DFT results

Compound	Symmetry	Case	Method	Remark	Result
AP-stacked bilayer SnS2 along the sliding path from AbC AcB to AbC BaC	-	at 8 GPa vertical pressure, sites listed from the bottom up, capitals for anions	optB86b-vdW	not checked against measurements; this method probably binds layers somewhat too strongly	potential energy barrier for sliding one layer over the other 91.52 meV per unit cell; barrier height per unit area along the sliding path 7.849 meV/Å^2
3C-SiC	F-43m	B on Si's site next to B on Si's site, 3C polytype, charge -1, spin 1/2, about Cs symmetry, nucleus: C with 4 Si at 1.88 to 1.90 Å, 2.96 Å from the atom with the most spin, mean of 2 alike	r2SCAN on HSE06 geometries	-	net spin within the atom's Voronoi cell 0.037 electrons
hexagonal Ru (ruthenium)	P6_3/mmc, hexagonal	B-H interstitial pair, pair at 2.72 Å in a cell of 96 lattice sites, bridged by 2 host atoms, 6 Ru in the first shell of B, 6 in that of H	PBEsol on rescaled r2SCAN geometries	not checked against measurements	binding energy (positive for attraction) -0.025 eV
model 3 of a 4H-SiC slab with SiO2-covered polar surfaces	-	added P atom (bonded to 3 C at 1.89 to 1.92 Å; 0.5 Å into the 4H-SiC from the interface at the Si face (0001) of 4H-SiC) at a Si dangling bond (backed by three C) with P in place of the Si (charge 0; 0.5 Å into the 4H-SiC from the interface at the Si face (0001) of 4H-SiC) in a stack	r2SCAN ΔSCF on HSE06 geometries	atoms' shifts narrowly missed their lab check; one small model of the interface	P 2p3/2 XPS peak position in binding energy (4H-SiC VBM at zero, calibrated to one measured peak) 128.94 eV
fluorinated monoclinic HfO2(-111) with a surface F density of 18.3 × 10¹⁴ cm⁻²	-	surface Hf atom (bonded to 5 F and 2 O, and to O of the adsorbate; 1.0 Å below the adsorbate-free surface's top heavy atom) beside intact adsorbed SiMe3(OMe), surface coverage 0.76 nm⁻²	HSE06 ΔSCF on r2SCAN+rVV10 geometries	its lab check passed, but had no case like this; the surface is metastable, as it has a lower form; a bond of the surface opens; less sure, as electrons probably drifted into a level that the hole pulls down; less sure for a transition metal in a compound	XPS chemical shift of Hf 4f7/2 from the substrate component 2.11 eV
hexagonal WC (tungsten carbide)	P-6m2, hexagonal	platinum interstitial migration	r²SCAN	-	Bader atomic charge of platinum in the transition-state configuration -0.74 e; Pt magnetic moment at the saddle point 0 μ_B; relaxation volume at the saddle point 21.9 Å³; shortest Pt–C separation in the transition-state geometry 2.06 Å; shortest Pt–W separation in the transition-state geometry 2.36 Å
bare α-Al2O3(0001)	-	reaction AlCl3(THF)2* + 3 H* (on O) → Al vacancy holding 3 H + AlCl3(THF)2(g) at a top Al atom (originally bonded to 3 O), 1.37 nm² cell	r2SCAN+rVV10	not checked against measurements; a state may be metastable; crowded by its periodic images	energy to desorb the etch product 2.84 eV
bare GaN (10-10) substrate	-	C atom (bonded to 3 H and C; C-C 1.52 Å) of intact adsorbed SiH3(NiPr2), surface coverage 1.01 nm⁻²	r2SCAN+rVV10	at best metastable, as a reacted form is lower	C–H bond length 1.09 Å; height above the topmost non-hydrogen atom of the adsorbate-free surface 2.9 Å